Calculated properties

At the rev-vdW-DF2 level, solid Zn2(C5Me5)2 (molecular crystal, space group P-1, 2 formula units per primitive cell) (remark: this method missed its lab check on differences between like compounds; melting and decomposition are ignored; this method overstates metal-organics' vapor pressures, on average over tenfold; a very soft mode may overstate the entropy and pressure; this functional's sublimation energies depend on the pseudopotentials) shows a decadic logarithm of the saturation pressure p_sat in Pa at 25 °C of -4.8, a decadic logarithm of the saturation pressure p_sat in Pa at 100 °C of -0.2, a decadic logarithm of the saturation pressure p_sat in Pa at 150 °C of 2.0, a decadic logarithm of the saturation pressure p_sat in Pa at 200 °C of 3.7 and a T_sub at a vapor pressure of 1 Torr of 427 K.
According to r2SCAN-D4//rev-vdW-DF2, solid C3H6Cl6Ge3 (SMILES [Cl][Ge]1([Cl])[CH2][Ge]([Cl])([Cl])[CH2][Ge]([Cl])([Cl])[CH2]1) (hypothetical P-1 molecular crystal with 2 formula units in the primitive cell, packing taken from the Si analog) (remark: the same calculation in rev-vdW-DF2 missed its lab check on differences between like compounds; melting and decomposition are ignored) has a decadic logarithm of the saturation pressure p_sat in Pa at 25 °C of -0.7, a decadic logarithm of the saturation pressure p_sat in Pa at 75 °C of 1.8, a decadic logarithm of the saturation pressure p_sat in Pa at 125 °C of 3.6, a decadic logarithm of the saturation pressure p_sat in Pa at 175 °C of 5.0 and a T_sub at a vapor pressure of 1 Torr of 357 K.
At the rev-vdW-DF2 level, solid Al3(NMe2)3H6 (4 formula units per primitive cell of the P21/c molecular crystal) (remark: this method missed its lab check on differences between like compounds; melting and decomposition are ignored; this method overstates metal-organics' vapor pressures, on average over tenfold; this functional's sublimation energies depend on the pseudopotentials) shows a decadic logarithm of the saturation pressure p_sat in Pa at 25 °C of -2.7, a decadic logarithm of the saturation pressure p_sat in Pa at 100 °C of 0.8, a decadic logarithm of the saturation pressure p_sat in Pa at 150 °C of 2.5, a decadic logarithm of the saturation pressure p_sat in Pa at 200 °C of 3.7 and a T_sub at a vapor pressure of 1 Torr of 411 K.
At the r2SCAN-D4//rev-vdW-DF2 level, solid Cu(C7H11N2)(C5H12Si) (C7H11N2 has SMILES CC([NH-])=CC1=NCCC1, C5H12Si has SMILES C=C[Si](C)(C)C) (4 formula units per primitive cell of the P21/c molecular crystal) (remark: the same calculation in rev-vdW-DF2 missed its lab check on differences between like compounds; melting and decomposition are ignored; this method overstates metal-organics' vapor pressures, on average over tenfold) shows a decadic logarithm of the saturation pressure p_sat in Pa at 25 °C of -0.1, a decadic logarithm of the saturation pressure p_sat in Pa at 50 °C of 1.2, a decadic logarithm of the saturation pressure p_sat in Pa at 100 °C of 3.4, a decadic logarithm of the saturation pressure p_sat in Pa at 150 °C of 5.0 and a T_sub at a vapor pressure of 1 Torr of 342 K.
According to PBE0-D4//rev-vdW-DF2, solid Cu2(C10H19N2)2 (C10H19N2 has SMILES CC(C)(C)N=C1CCC(C)(C)[N-]1) (2 formula units per primitive cell of the P21/c molecular crystal) (remark: the same calculation in rev-vdW-DF2 missed its lab check on differences between like compounds; melting and decomposition are ignored; this method overstates metal-organics' vapor pressures, on average over tenfold; a very soft mode may overstate the entropy and pressure) has a decadic logarithm of the saturation pressure p_sat in Pa at 25 °C of -5.5, a decadic logarithm of the saturation pressure p_sat in Pa at 200 °C of 3.0, a decadic logarithm of the saturation pressure p_sat in Pa at 250 °C of 4.3, a decadic logarithm of the saturation pressure p_sat in Pa at 300 °C of 5.4 and a T_sub at a vapor pressure of 1 Torr of 447 K.
At the rev-vdW-DF2 level, solid Gd(iPr-guan)3 (2 formula units per primitive cell of the P-1 molecular crystal) (remark: this method missed its lab check on differences between like compounds; melting and decomposition are ignored; this method overstates metal-organics' vapor pressures, on average over tenfold; this functional's sublimation energies depend on the pseudopotentials) shows a decadic logarithm of the saturation pressure p_sat in Pa at 25 °C of -7.2, a decadic logarithm of the saturation pressure p_sat in Pa at 150 °C of 0.4, a decadic logarithm of the saturation pressure p_sat in Pa at 200 °C of 2.3, a decadic logarithm of the saturation pressure p_sat in Pa at 250 °C of 3.9 and a T_sub at a vapor pressure of 1 Torr of 467 K.
At the r2SCAN-D4//rev-vdW-DF2 level, solid Al2(NHtBu)2Cl4 (hypothetical P21/c molecular crystal with 2 formula units in the primitive cell, packing taken from the Ga analog) (remark: the same calculation in rev-vdW-DF2 missed its lab check on differences between like compounds; melting and decomposition are ignored; this method overstates metal-organics' vapor pressures, on average over tenfold; a very soft mode may overstate the entropy and pressure) shows a decadic logarithm of the saturation pressure p_sat in Pa at 25 °C of -1.0, a decadic logarithm of the saturation pressure p_sat in Pa at 100 °C of 2.6, a decadic logarithm of the saturation pressure p_sat in Pa at 150 °C of 4.3, a decadic logarithm of the saturation pressure p_sat in Pa at 200 °C of 5.6 and a T_sub at a vapor pressure of 1 Torr of 361 K.
According to r2SCAN+rVV10//rev-vdW-DF2, solid Zn(tmeda)(C8H4F3O2S)2 (C8H4F3O2S has SMILES O=C(C=C([O-])C(F)(F)F)c1cccs1) (4 formula units per primitive cell of the P21/c molecular crystal) (remark: the same calculation in rev-vdW-DF2 missed its lab check on differences between like compounds; melting and decomposition are ignored; a very soft mode may overstate the entropy and pressure) has a decadic logarithm of the saturation pressure p_sat in Pa at 25 °C of -9.3, a decadic logarithm of the saturation pressure p_sat in Pa at 150 °C of -0.9, a decadic logarithm of the saturation pressure p_sat in Pa at 200 °C of 1.2, a decadic logarithm of the saturation pressure p_sat in Pa at 250 °C of 2.9 and a T_sub at a vapor pressure of 1 Torr of 500 K.
According to rev-vdW-DF2, solid Hf2(NMe2)8 (2 formula units per primitive cell of the C2/c molecular crystal) (remark: this method missed its lab check on differences between like compounds; melting and decomposition are ignored; this method overstates metal-organics' vapor pressures, on average over tenfold; a very soft mode may overstate the entropy and pressure; this functional's sublimation energies depend on the pseudopotentials) has a decadic logarithm of the saturation pressure p_sat in Pa at -50 °C of -2.6, a decadic logarithm of the saturation pressure p_sat in Pa at 0 °C of 1.7, a decadic logarithm of the saturation pressure p_sat in Pa at 25 °C of 3.2, a decadic logarithm of the saturation pressure p_sat in Pa at 50 °C of 4.6 and a T_sub at a vapor pressure of 1 Torr of 280 K.
According to r2SCAN-D4//rev-vdW-DF2, solid In(CH2tBu)(acac)(Me) (CH2tBu has SMILES CC(C)(C)[CH2-]) (4 formula units per primitive cell of the P21/c molecular crystal) (remark: the same calculation in rev-vdW-DF2 missed its lab check on differences between like compounds; melting and decomposition are ignored; this method overstates metal-organics' vapor pressures, on average over tenfold) has a decadic logarithm of the saturation pressure p_sat in Pa at 25 °C of 0.5, a decadic logarithm of the saturation pressure p_sat in Pa at 75 °C of 3.0, a decadic logarithm of the saturation pressure p_sat in Pa at 125 °C of 4.8 and a T_sub at a vapor pressure of 1 Torr of 329 K.
According to r2SCAN+rVV10//rev-vdW-DF2, solid Al(C2H6Te)Cl3 (C2H6Te has SMILES C[Te]C) (molecular crystal, space group Pbcm, 4 formula units per primitive cell) (remark: the same calculation in rev-vdW-DF2 missed its lab check on differences between like compounds; melting and decomposition are ignored) has a decadic logarithm of the saturation pressure p_sat in Pa at 25 °C of -1.2, a decadic logarithm of the saturation pressure p_sat in Pa at 50 °C of 0.1, a decadic logarithm of the saturation pressure p_sat in Pa at 100 °C of 2.2, a decadic logarithm of the saturation pressure p_sat in Pa at 150 °C of 3.9 and a T_sub at a vapor pressure of 1 Torr of 370 K.
At the r2SCAN-D4//rev-vdW-DF2 level, solid C6H18Ge2S (SMILES [CH3][Ge]([CH3])([CH3])[S][Ge]([CH3])([CH3])[CH3]) (hypothetical C2/c molecular crystal with 2 formula units in the primitive cell, packing taken from the Si analog) (remark: the same calculation in rev-vdW-DF2 missed its lab check on differences between like compounds; melting and decomposition are ignored) shows a decadic logarithm of the saturation pressure p_sat in Pa at -25 °C of 1.6, a decadic logarithm of the saturation pressure p_sat in Pa at 25 °C of 4.0, a decadic logarithm of the saturation pressure p_sat in Pa at 75 °C of 5.7 and a T_sub at a vapor pressure of 1 Torr of 258 K.
According to rev-vdW-DF2, solid Ti2(C4H10Se2)Cl8 (C4H10Se2 has SMILES CC[Se][Se]CC) (molecular crystal, space group P3121, 3 formula units per primitive cell) (remark: this method missed its lab check on differences between like compounds; melting and decomposition are ignored; this method overstates metal-organics' vapor pressures, on average over tenfold; this functional's sublimation energies depend on the pseudopotentials) has a decadic logarithm of the saturation pressure p_sat in Pa at 25 °C of -7.8, a decadic logarithm of the saturation pressure p_sat in Pa at 175 °C of 0.2, a decadic logarithm of the saturation pressure p_sat in Pa at 225 °C of 1.8, a decadic logarithm of the saturation pressure p_sat in Pa at 275 °C of 3.1 and a T_sub at a vapor pressure of 1 Torr of 509 K.
At the r2SCAN+rVV10//rev-vdW-DF2 level, solid Cu2(C10H21N2)2 (C10H21N2 has SMILES CCC(C)N=C(C)[N-]C(C)CC) (molecular crystal, space group C2/c, 2 formula units per primitive cell, an ordered model of a disordered crystal) (remark: the same calculation in rev-vdW-DF2 missed its lab check on differences between like compounds; melting and decomposition are ignored; the crystal's structure is less sure, from a coarse mesh; a very soft mode may overstate the entropy and pressure) shows a decadic logarithm of the saturation pressure p_sat in Pa at 25 °C of -6.8, a decadic logarithm of the saturation pressure p_sat in Pa at 125 °C of -0.5, a decadic logarithm of the saturation pressure p_sat in Pa at 175 °C of 1.5, a decadic logarithm of the saturation pressure p_sat in Pa at 225 °C of 3.2 and a T_sub at a vapor pressure of 1 Torr of 465 K.
At the r2SCAN-D4//rev-vdW-DF2 level, crystalline SiCl4 (hypothetical P21/c molecular crystal with 4 formula units in the primitive cell, packing taken from the Ge analog) (remark: the same calculation in rev-vdW-DF2 missed its lab check on differences between like compounds; melting and decomposition are ignored) shows a decadic logarithm of the saturation pressure p_sat in Pa at -100 °C of 0.9, a decadic logarithm of the saturation pressure p_sat in Pa at -50 °C of 3.7, a decadic logarithm of the saturation pressure p_sat in Pa at 0 °C of 5.4, a decadic logarithm of the saturation pressure p_sat in Pa at 25 °C of 6.0 and a T_sub at a vapor pressure of 1 Torr of 192 K.
At the r2SCAN-D4//rev-vdW-DF2 level, solid Co(C5Me5)2 (molecular crystal, space group Cmce, 2 formula units per primitive cell) (remark: the same calculation in rev-vdW-DF2 missed its lab check on differences between like compounds; melting and decomposition are ignored; this method overstates metal-organics' vapor pressures, on average over tenfold; the crystal has an imaginary mode; a very soft mode may overstate the entropy and pressure) shows a decadic logarithm of the saturation pressure p_sat in Pa at 25 °C of -1.0, a decadic logarithm of the saturation pressure p_sat in Pa at 100 °C of 2.5, a decadic logarithm of the saturation pressure p_sat in Pa at 150 °C of 4.1, a decadic logarithm of the saturation pressure p_sat in Pa at 200 °C of 5.3 and a T_sub at a vapor pressure of 1 Torr of 364 K.
At the r2SCAN-D4//rev-vdW-DF2 level, crystalline Zr(BH4)4 (molecular crystal, space group P-43m, Z = 1 in the primitive cell) (remark: the same calculation in rev-vdW-DF2 missed its lab check on differences between like compounds; melting and decomposition are ignored; the crystal has an imaginary mode) shows a decadic logarithm of the saturation pressure p_sat in Pa at -25 °C of 4.4, a decadic logarithm of the saturation pressure p_sat in Pa at 25 °C of 5.9, a decadic logarithm of the saturation pressure p_sat in Pa at 75 °C of 6.9 and a T_sub at a vapor pressure of 1 Torr of 197 K.
At the r2SCAN-D4//rev-vdW-DF2 level, solid Mo(C5H5)(CF3)(CO)3 (CF3 has SMILES F[C-](F)F) (molecular crystal, space group P1, 1 formula unit per primitive cell) (remark: the same calculation in rev-vdW-DF2 missed its lab check on differences between like compounds; melting and decomposition are ignored; this method overstates metal-organics' vapor pressures, on average over tenfold) shows a decadic logarithm of the saturation pressure p_sat in Pa at 25 °C of 0.7, a decadic logarithm of the saturation pressure p_sat in Pa at 75 °C of 2.8, a decadic logarithm of the saturation pressure p_sat in Pa at 125 °C of 4.4 and a T_sub at a vapor pressure of 1 Torr of 330 K.
According to PBE0-D4//rev-vdW-DF2, solid C4H11ClGe (SMILES [CH3][Ge]([CH3])([CH3])[CH2]Cl) (molecular crystal, space group Pna21, 4 formula units per primitive cell, hypothetical packing copied from the Si analogue) (remark: the same calculation in rev-vdW-DF2 missed its lab check on differences between like compounds; melting and decomposition are ignored) has a decadic logarithm of the saturation pressure p_sat in Pa at -100 °C of -1.2, a decadic logarithm of the saturation pressure p_sat in Pa at -50 °C of 2.4, a decadic logarithm of the saturation pressure p_sat in Pa at 0 °C of 4.7, a decadic logarithm of the saturation pressure p_sat in Pa at 25 °C of 5.5 and a T_sub at a vapor pressure of 1 Torr of 218 K.
At the r2SCAN-D4//rev-vdW-DF2 level, solid W(C6H6)(CO)3 (molecular crystal, space group P21/m, 2 formula units per primitive cell) (remark: the same calculation in rev-vdW-DF2 missed its lab check on differences between like compounds; melting and decomposition are ignored; this method overstates metal-organics' vapor pressures, on average over tenfold; a very soft mode may overstate the entropy and pressure) shows a decadic logarithm of the saturation pressure p_sat in Pa at 25 °C of -2.8, a decadic logarithm of the saturation pressure p_sat in Pa at 100 °C of 0.8, a decadic logarithm of the saturation pressure p_sat in Pa at 150 °C of 2.5, a decadic logarithm of the saturation pressure p_sat in Pa at 200 °C of 3.8 and a T_sub at a vapor pressure of 1 Torr of 410 K.
According to r2SCAN+rVV10//rev-vdW-DF2, solid Zn2(C8H18NO)2(Et)2 (C8H18NO has SMILES CC(CN(C)C)C(C)(C)[O-]) (2 formula units per primitive cell of the P21/c molecular crystal) (remark: the same calculation in rev-vdW-DF2 missed its lab check on differences between like compounds; melting and decomposition are ignored) has a decadic logarithm of the saturation pressure p_sat in Pa at 25 °C of -6.4, a decadic logarithm of the saturation pressure p_sat in Pa at 125 °C of -0.3, a decadic logarithm of the saturation pressure p_sat in Pa at 175 °C of 1.7, a decadic logarithm of the saturation pressure p_sat in Pa at 225 °C of 3.4 and a T_sub at a vapor pressure of 1 Torr of 459 K.
At the r2SCAN+rVV10//rev-vdW-DF2 level, solid Si3NH9 (SMILES [SiH3]N([SiH3])[SiH3]) (molecular crystal, space group P-1, 2 formula units per primitive cell) (remark: the same calculation in rev-vdW-DF2 missed its lab check on differences between like compounds; melting and decomposition are ignored) shows a decadic logarithm of the saturation pressure p_sat in Pa at -100 °C of -0.5, a decadic logarithm of the saturation pressure p_sat in Pa at -50 °C of 3.0, a decadic logarithm of the saturation pressure p_sat in Pa at 0 °C of 5.2, a decadic logarithm of the saturation pressure p_sat in Pa at 25 °C of 6.0 and a T_sub at a vapor pressure of 1 Torr of 208 K.
According to rev-vdW-DF2, solid Si5H8Cl4 (SMILES Cl[SiH2][Si]([SiH2]Cl)([SiH2]Cl)[SiH2]Cl) (molecular crystal, space group I-4, Z = 1 in the primitive cell) (remark: this method missed its lab check on differences between like compounds; melting and decomposition are ignored; a very soft mode may overstate the entropy and pressure; this functional's sublimation energies depend on the pseudopotentials) has a decadic logarithm of the saturation pressure p_sat in Pa at 25 °C of -0.2, a decadic logarithm of the saturation pressure p_sat in Pa at 75 °C of 2.7, a decadic logarithm of the saturation pressure p_sat in Pa at 125 °C of 4.9 and a T_sub at a vapor pressure of 1 Torr of 336 K.
At the rev-vdW-DF2 level, crystalline Nb2Cl10 (2 formula units per primitive cell of the P21/c molecular crystal) (remark: this method missed its lab check on differences between like compounds; melting and decomposition are ignored; this functional's sublimation energies depend on the pseudopotentials) shows a decadic logarithm of the saturation pressure p_sat in Pa at 0 °C of -0.7, a decadic logarithm of the saturation pressure p_sat in Pa at 25 °C of 0.6, a decadic logarithm of the saturation pressure p_sat in Pa at 50 °C of 1.6, a decadic logarithm of the saturation pressure p_sat in Pa at 100 °C of 3.4 and a T_sub at a vapor pressure of 1 Torr of 336 K.
According to PBE0-D4//rev-vdW-DF2, solid In2(C7H10F6NO2)2(Me)4 (C7H10F6NO2 has SMILES COCCNCC([O-])(C(F)(F)F)C(F)(F)F) (2 formula units per primitive cell of the P21/c molecular crystal) (remark: the same calculation in rev-vdW-DF2 missed its lab check on differences between like compounds; melting and decomposition are ignored; this method overstates metal-organics' vapor pressures, on average over tenfold) has a decadic logarithm of the saturation pressure p_sat in Pa at 25 °C of -1.9, a decadic logarithm of the saturation pressure p_sat in Pa at 100 °C of 2.0, a decadic logarithm of the saturation pressure p_sat in Pa at 150 °C of 3.9, a decadic logarithm of the saturation pressure p_sat in Pa at 200 °C of 5.4 and a T_sub at a vapor pressure of 1 Torr of 375 K.
At the rev-vdW-DF2 level, solid Al2(NEt2)2H4 (2 formula units per primitive cell of the P21/c molecular crystal) (remark: this method missed its lab check on differences between like compounds; melting and decomposition are ignored; this method overstates metal-organics' vapor pressures, on average over tenfold; a very soft mode may overstate the entropy and pressure; this functional's sublimation energies depend on the pseudopotentials) shows a decadic logarithm of the saturation pressure p_sat in Pa at 25 °C of -0.8, a decadic logarithm of the saturation pressure p_sat in Pa at 50 °C of 0.4, a decadic logarithm of the saturation pressure p_sat in Pa at 100 °C of 2.5, a decadic logarithm of the saturation pressure p_sat in Pa at 150 °C of 4.0 and a T_sub at a vapor pressure of 1 Torr of 364 K.
According to PBE0-D4//rev-vdW-DF2, solid Al(hfac)3 (molecular crystal, space group P21/c, 4 formula units per primitive cell, hypothetical packing copied from the Cr analogue) (remark: the same calculation in rev-vdW-DF2 missed its lab check on differences between like compounds; melting and decomposition are ignored; this method overstates metal-organics' vapor pressures, on average over tenfold; a very soft mode may overstate the entropy and pressure) has a decadic logarithm of the saturation pressure p_sat in Pa at -25 °C of 2.1, a decadic logarithm of the saturation pressure p_sat in Pa at 25 °C of 5.5, a decadic logarithm of the saturation pressure p_sat in Pa at 75 °C of 7.9 and a T_sub at a vapor pressure of 1 Torr of 249 K.
According to PBE0-D4//rev-vdW-DF2, crystalline Al(C2H7N)H3 (C2H7N SMILES: CNC) (4 formula units per primitive cell of the P21/c molecular crystal) (remark: the same calculation in rev-vdW-DF2 missed its lab check on differences between like compounds; melting and decomposition are ignored; this method overstates metal-organics' vapor pressures, on average over tenfold) has a decadic logarithm of the saturation pressure p_sat in Pa at 25 °C of -0.1, a decadic logarithm of the saturation pressure p_sat in Pa at 75 °C of 2.0, a decadic logarithm of the saturation pressure p_sat in Pa at 125 °C of 3.6 and a T_sub at a vapor pressure of 1 Torr of 352 K.
According to r2SCAN-D4//rev-vdW-DF2, solid C4H9F3Ge (SMILES [CH3][Ge]([CH3])([CH3])[C](F)(F)F) (hypothetical P21/m molecular crystal with 2 formula units in the primitive cell, packing taken from the Si analog) (remark: the same calculation in rev-vdW-DF2 missed its lab check on differences between like compounds; melting and decomposition are ignored) has a decadic logarithm of the saturation pressure p_sat in Pa at -100 °C of -0.2, a decadic logarithm of the saturation pressure p_sat in Pa at -50 °C of 3.0, a decadic logarithm of the saturation pressure p_sat in Pa at 0 °C of 5.0, a decadic logarithm of the saturation pressure p_sat in Pa at 25 °C of 5.8 and a T_sub at a vapor pressure of 1 Torr of 207 K.
According to PBE0-D4//rev-vdW-DF2, solid Zr2(C6H18N4Si)2(NMe2)4 (C6H18N4Si has SMILES CN(C)[Si]([N-2])(N(C)C)N(C)C) (2 formula units per primitive cell of the C2/c molecular crystal) (remark: the same calculation in rev-vdW-DF2 missed its lab check on differences between like compounds; melting and decomposition are ignored; this method overstates metal-organics' vapor pressures, on average over tenfold) has a decadic logarithm of the saturation pressure p_sat in Pa at 25 °C of -3.4, a decadic logarithm of the saturation pressure p_sat in Pa at 175 °C of 4.4, a decadic logarithm of the saturation pressure p_sat in Pa at 225 °C of 5.9, a decadic logarithm of the saturation pressure p_sat in Pa at 275 °C of 7.1 and a T_sub at a vapor pressure of 1 Torr of 391 K.
At the r2SCAN+rVV10//rev-vdW-DF2 level, solid Ni(C6H9O2)2 (C6H9O2 has SMILES CC(=O)C(C)=C(C)[O-]) (molecular crystal, space group P-1, Z = 1 in the primitive cell) (remark: the same calculation in rev-vdW-DF2 missed its lab check on differences between like compounds; melting and decomposition are ignored; a free molecule has an imaginary mode) shows a decadic logarithm of the saturation pressure p_sat in Pa at 25 °C of -7.7, a decadic logarithm of the saturation pressure p_sat in Pa at 125 °C of -1.4, a decadic logarithm of the saturation pressure p_sat in Pa at 175 °C of 0.6, a decadic logarithm of the saturation pressure p_sat in Pa at 225 °C of 2.3 and a T_sub at a vapor pressure of 1 Torr of 493 K.
At the rev-vdW-DF2 level, solid GeBr4 (molecular crystal, space group P21/c, 4 formula units per primitive cell) (remark: this method missed its lab check on differences between like compounds; melting and decomposition are ignored; this functional's sublimation energies depend on the pseudopotentials) shows a decadic logarithm of the saturation pressure p_sat in Pa at -50 °C of -0.6, a decadic logarithm of the saturation pressure p_sat in Pa at 0 °C of 1.9, a decadic logarithm of the saturation pressure p_sat in Pa at 25 °C of 2.9, a decadic logarithm of the saturation pressure p_sat in Pa at 50 °C of 3.7 and a T_sub at a vapor pressure of 1 Torr of 278 K.